Within B2GP-PLYP-D3(BJ)//ωB97X-D3(BJ), the gas-phase dissociative ionization e⁻ + StBu → tBu⁺ + S + 2 e⁻ (parent molecule: tert-butanethiyl radical) (remark: not checked against measurements) is found to have a thermochemical reaction threshold ΔE(0 K) of 9.58 eV.
Within GGA-PBEsol, HfO2 (polar orthorhombic Pca2₁) doped with Ca on 3.12% of the cation sublattice and charge-balanced by vacancies on 1.56% of O sites ((001) film, +1% epitaxial strain, one Hf31CaO63 SQS supercell) (remark: not checked against measurements) is found to have a lattice parameter a of 5.285 Å, a b lattice parameter of 5.071 Å and a c lattice parameter of 5.030 Å.
Within transition-state theory with Eckart tunneling on PW6B95-D3(BJ)//ωB97X-D3(BJ), the gas-phase protolysis Cu(Me-amd) + N2H4 → Cu(NH2NH) + HMe-amd (HMe-amd: N,N'-dimethylacetamidine, Me-amd: N,N'-dimethylacetamidinate) (remark: the same calculation in ωB97M-V missed its lab check on rates; in ωB97M-V at 300 °C it's limited by the products' separation, so only an upper bound; overstated, as the saddle lies below the reactants; the pair may be trapped as a complex) is found to have a log10 of the high-pressure-limit rate constant (cm³ molecule⁻¹ s⁻¹) at 100 °C of -17.6, a log10 of the high-pressure-limit rate constant (cm³ molecule⁻¹ s⁻¹) at 200 °C of -15.6, a log10 of the high-pressure-limit rate constant (cm³ molecule⁻¹ s⁻¹) at 300 °C of -14.2 and a log10 of the high-pressure-limit rate constant (cm³ molecule⁻¹ s⁻¹) at 400 °C of -13.3.
RhSn4 [I4_1/acd] (cell and coordinates from the r²SCAN meta-GGA) was studied in LAK, where its ballistic conductance per unit area across the (001) plane equals 0.238 ×10¹⁵ S/m², its ballistic conductance per unit area across the (100) plane equals 0.333 ×10¹⁵ S/m², its ballistic conductance per unit area across the (110) plane equals 0.351 ×10¹⁵ S/m², its ballistic conductance per unit area across the (101) plane equals 0.335 ×10¹⁵ S/m² and its ballistic conductance per unit area across the (111) plane equals 0.351 ×10¹⁵ S/m².
A free-standing (110) nanofilm (thickness 0.64 nm) of IrAl [Pm-3m] (3 atomic layers thick, top surface covered by an ordered nitrogen overlayer at 7.9 atoms nm⁻²) was studied in r²SCAN (remark: this method missed its lab check on elements' work functions; the adsorbed layer is unstable against desorbing as molecules), where its average work function of the top and bottom surfaces equals 5.55 eV.
Tris(dimethylamino)silane adsorbed on a full inhibitor layer of (dimethylamino)trimethylsilane (bound by SiMe3(NMe2) + H* → SiC3H9* + C2H7N; 2.8 per nm²), less one molecule per cell, on amorphous SiO2 surface bearing 4.1 OH groups per nm² (1.45 nm² surface unit cell) was studied in transition-state theory on r²SCAN+rVV10 (remark: not checked against measurements; one patch of a glass that a learned potential made; the slab has a lower form; with estimated vibrations), where its Arrhenius desorption activation energy of the intact molecule at 250 °C equals 0.59 eV, its log10 of the pre-exponential factor for molecular desorption in s⁻¹ at 250 °C equals 18.3, its log10 of the rate constant for non-dissociative desorption in s⁻¹ at 150 °C equals 11.3 and its log10 of the rate constant for non-dissociative desorption in s⁻¹ at 250 °C equals 12.7.
the gas-phase dissociative electron attachment e⁻ + C2H5F → CH2FCH2 + H⁻ (parent molecule: fluoroethane) was studied in B2GP-PLYP-D3(BJ)//ωB97X-D3(BJ) (remark: not checked against measurements), where its thermochemical reaction threshold ΔE(0 K) equals 3.76 eV.
the bcc Mo(110) / Si-terminated fluorite CoSi2(111) junction (listed from the bottom up, matched at 15:8 surface cells, strained by up to 2.4%, each crystal's close-packed rows turned from the last one's by 5°) was studied in PBEsol + Landauer transport (remark: the same calculation in r2SCAN missed its lab check on sharp joins of pure metals; an idealized interface; a layer is distorted or partly rebuilt), where its RA equals 1.74 fΩ m², its 1 − T̄ for electrons incident from the lower Mo (T̄ = mean transmission probability) equals 70.7 %, its mean interface reflection probability for electrons from the upper CoSi2 equals 55.7 % and its Landauer conductance per unit area equals 0.3632 ×10¹⁵ S/m².
The reaction [C4H10O3P]H* + HfCl4 → [C4H10O3P]HfCl3* + HCl at a full inhibitor layer of butylphosphonic acid (bound by BuPO3H2 → PC4H10O3* + ½ H2; 5.7 per nm²) on clean Ru(0001) (1.57 nm² surface unit cell) was studied in optB88-vdW//r²SCAN+rVV10 (remark: not checked against measurements; a chelated product may be lower; the reference layer relaxed to a lower form; the separated products may be too high), where its overall reaction energy, separated reactants to separated products equals 1.48 eV.
HF-induced Si–N bond scission at the Si(NH2)2-NH unit of the silicon nitride model ring Si(NH2)2NH(SiH2NH) in water (3 added explicit waters, c(etchant) = 1 mol/L, along the associative path) was studied in r²SCAN-D4/SMD//B3LYP-D4 (remark: this method missed its lab check), where its ΔG(separated reactants → reactant complex) at 25 °C equals 1.2 kJ/mol, its activation free energy from the separated reactants to the first transition state (Si–F bond formation) at 25 °C equals 7.8 kJ/mol, its relative free energy ΔG of the adduct IM1 at 25 °C (separated reactants taken as zero) equals -51.0 kJ/mol, its free energy of the hydrogen-transfer transition state TS2 with respect to the isolated reactants at 25 °C equals -39.5 kJ/mol, its G(INT2, adduct) − G(separated reactants) at 25 °C equals -45.3 kJ/mol and its Gibbs energy ΔG at 25 °C of transition state 3 (silicon–nitrogen bond cleavage accompanied by hydrogen transfer) referenced to infinitely separated reactants equals -43.9 kJ/mol.
Within r²SCAN+rVV10, Br-doped 2H-WS2 (P63/mmc, 6.25% of S sites substituted, 2.3×10²¹ cm⁻³) (bulk layered material, neutral dopants in a periodic supercell, r2SCAN+rVV10 lattice constants of the pristine host) (remark: not checked against measurements; rough, as the carriers share unlike valleys) is found to have a mean stress-free linear lattice strain of 0.373 %, a Δc/c upon cell relaxation of 0.891 %, a stress-free strain perpendicular to c of 0.114 %, a linear lattice strain per unit dopant concentration of 1.62 Å^3 and a calculated lattice-strain component of ΔE_g upon doping of 0.045 eV.
Mn impurity at the Σ5 (210)[001] symmetric tilt grain boundary in face-centered cubic Ir (most stable site, solute coverage of 1 atom per 0.83 nm²) was studied in r²SCAN, where its distance between the manganese solute and its closest iridium neighbor equals 2.82 Å, its Mn solute charge from Bader analysis equals 1.04 e, its Hirshfeld magnetic moment of the Mn solute equals 3.94 Bohr magnetons and its Mn solute Voronoi volume equals 17.1 Å^3.
wurtzite Al0.75Sc0.25N with Zn on 8.33% of the cation sites and Hf on 8.33% of the cation sites (stress-free, one quasi-random Al28Sc12Hf4Zn4N48 cell) was studied in r²SCAN+rVV10, where its mean Z*_⊥(Al), perpendicular to c equals 2.65 e, its mean Z*_zz of Al (z ∥ c) equals 2.77 e, its mean Z*_⊥(Hf), perpendicular to c equals 3.56 e, its mean Z*_zz of Hf (z ∥ c) equals 4.16 e, its mean Z*_⊥(Sc), perpendicular to c equals 3.04 e and its mean Z*_zz of Sc (z ∥ c) equals 3.33 e.
Within rev-vdW-DF2//r²SCAN+rVV10, the reaction SiH3CH3(g) → SiH3* + CH3* (dissociative adsorption) at the two atoms of one dimer (bare Ge and bare Ge) on otherwise H-covered Ge(001)-2×1 (2.56 nm² cell) (remark: not checked against measurements) is found to have a ΔE_ads before reaction (negative if bound) of -0.44 eV and an energy of reaction, from isolated reactants to product of -1.21 eV.
An O atom (bonded to 3 Ti at 1.88 to 2.05 Å; bonded to the added Ti; 1.8 Å into the monoclinic ZrO2(010) from the electrode's outer plane) at Ti on Zr's site (3.0 Å into the monoclinic ZrO2(010) from the electrode's outer plane) in a stack of TiN(001)/monoclinic ZrO2(010)/TiN(001) capacitor with excess oxygen (5.5 atoms/nm²) was studied in r²SCAN ΔSCF (remark: atoms' shifts narrowly missed their lab check; one small model of the interface; the shift's zero is unsure by a few tenths of an eV), where its BE(O 1s) − mean BE(O 1s in defect-free monoclinic ZrO2(010), 3–5.5 Å from the metal) equals -0.61 eV.
Within r²SCAN+rVV10//rev-vdW-DF2, the reaction AlHCl* → AlH* + Cl* on Co(0001) (remark: this method puts whole depositions too far uphill) is found to have a ΔE_r (each adsorbed species calculated separately) of -0.38 eV.